Compound, System, Functional, Remark, Result
gas-phase reaction Si(CH3)3(N(CH3)2) + SiH(NH2)3 → SiH(CH3)3 + Si(NH2)3(N(CH3)2), second reactant: a molecular model of a hydride on nitride; surface modeled: silicon nitride, r2SCAN-D4//ωB97X-D3(BJ), not checked against measurements, "ΔH‡ (298 K, singlet path, vs. separated reactants) 92.8 kJ/mol"
hydroxylated m-HfO2(-111) slab with 2.3 singly coordinated and 2.3 bridge-bonded OH groups per nm² of surface, "surface O atom (bonded to 3 Hf, and to Hf of the adsorbate; 1.5 Å below the adsorbate-free surface's top heavy atom) beside the adsorbed product of the step O-H* + O-Hf(C5H5)(NMe2)2* → (O)2Hf(C5H5)(NMe2)* + HNMe2 (earlier: HfCp(NMe2)3 binds at O-H and loses NMe2 as HNMe2), 0.76 nm⁻² coverage", HSE06 ΔSCF on r2SCAN+rVV10 geometries, "its lab check passed, but had no case like this; the product may have lower forms", binding energy Eb of the oxygen 1s level with respect to the vacuum level of the surface without adsorbates (calibrated to one measured line) 534.67 eV; oxygen 1s core-electron binding energy shift (ΔCEBE) from the same level in the substrate -0.53 eV
pristine surface of amorphous InGaZnO4, "N atom (bonded to 2 C and Ti, and to Zn of the surface) of intact adsorbed Ti(NMe2)4, 0.86 nm⁻² coverage", PBEsol ΔSCF on r2SCAN+rVV10 geometries, "its lab check passed, but had no case like this; one small patch, and a learned potential made the glass; at best metastable, as a reacted form is lower", binding energy Eb of the nitrogen 1s level with respect to the vacuum level of the surface without adsorbates (calibrated to one measured line) 404.35 eV
"In-Ga-Zn oxide (amorphous, 2:1:1 metal atomic ratio)", "Ga atom (bonded to 5 O; 3.88 Å from the defect) at an O vacancy holding two H (charge +2; as one H on metal and a hydroxyl; the missing O was bonded to 1 In, 1 Ga and 2 Zn; nearest metals In at 1.8 Å, Zn at 2.0 Å, Zn at 2.2 Å, Ga at 2.4 Å and Zn at 3.6 Å)", DFT-r2SCAN, "not checked against measurements; a learned potential made the glass; without the cell's charged background, about 0.2 eV higher per unit of positive charge; with the core hole its sign may differ", "ΔEB(Ga 1s, initial state) with respect to the pristine-film Ga average 0.06 eV; defect-induced initial-state shift in the Ga 1s binding energy of the same atom 0.15 eV"
SiCH3(ads) → CH3(ads) + Si(ads) on the W(110) surface, -, harmonic transition-state theory on rev-vdW-DF2, this method missed its lab check on barriers, "lg(k_fwd/s⁻¹) at 200 °C 0.1; lg(k_fwd/s⁻¹) at 300 °C 2.2; lg(k_fwd/s⁻¹) at 400 °C 3.6; log10 of the site-normalized backward rate constant in s⁻¹ at unit coverages, 300 °C 2.8"
gaseous ZrClBr2, name: dibromochlorozirconium, ωB97M-V without VV10//ωB97X-D3(BJ), -, permanent dipole moment 0.04 D
single Cr atom on freestanding pristine monolayer HfS2 in the 1T phase, -, r2SCAN+rVV10, not checked against measurements; may not be converged; assumes that the spin changes freely, barrier to cross the sheet from its landing position 3.39 eV
(101) surface of α-cristobalite SiO2 with an areal chlorine density of 4.9 nm⁻², 1.63 nm² of surface per supercell, r2SCAN+rVV10, -, energy of the highest occupied electronic state of the slab with respect to the vacuum level -8.57 eV; energy of the slab's lowest empty electronic level with the vacuum level at zero -1.79 eV
wurtzite GaN doped with 16.7% Lu on the cation sites, "(0001) film, -2% epitaxial strain, one Ga40Lu8N48 SQS supercell, single-domain state", DFT-PBEsol, not checked against measurements, "piezoelectric tensor element e33 0.75 C m⁻²; piezoelectric tensor element e31 -0.59 C m⁻²; piezoelectric tensor element e15 -0.40 C m⁻²; thin-film piezoelectric stress constant e31,f (clamped) -0.87 C m⁻²"
Si28B24N54C8H10 model of amorphous SiBCN with 8 at.% hydrogen, "reaction B-C + NH3 → B-NH2 + H-C of one molecule with one B-C bond, at one 1.62 Å bond picked as typical, with the attacked B bonded to 2 N and 1 C, and the leaving C to 3 B and 1 Si at angles of 104°, 113° and 133° to the bond, in the product", r2SCAN+rVV10, the glass is a bond-switching model, leaving-group distance d(B–C_lg) at the attacked B 2.76 angstrom; distance between the attacked B and the N of the molecule 1.43 angstrom; separation between the incoming molecule's N and the transferred H 3.13 angstrom; distance between the leaving-group carbon and the transferring hydrogen 1.09 angstrom
free-standing (001) slab of polar orthorhombic (Pca21) Hf0.5Zr0.5O2 with 12 cation layers, "P ∥ c, alt. Hf/Zr planes, F⁻ ads. on (+) face, O swapped for F on (−) face, 1 each per 26 Å²", one-shot HSE06 on r2SCAN+rVV10 orbitals and geometries, not checked against measurements, "surface energy per unit area (mean of both faces, relative to the crystal and free HF and H2O at 0 K) 1.0 J m⁻²; E_rel w.r.t. bulk monoclinic P21/c, HF(g) and H2O(g) at 0 K 206.3 meV per cation; E(parent bulk) − E(monoclinic P21/c bulk) 66.7 meV per cation"
zircon (ZrSiO4), "vacancy–hydrogen complex (V_O–H_i), energetically preferred configuration in each charge state", DFT-r2SCAN, the supercell may bias an open shell's anisotropy; not checked against measurements, "slope of defect formation energy vs. (001) biaxial tensile strain, charge state -2, Fermi level at VBM 29 meV/%; strain sensitivity of the defect formation energy under [100] uniaxial tensile stress, signed minimum over orientations (q = -2, Fermi level at VBM) -29 meV/%; upper limit over orientations of the formation energy vs. tensile strain slope, uniaxial stress along [100], charge -2, Fermi energy at the valence band edge 57 meV/%"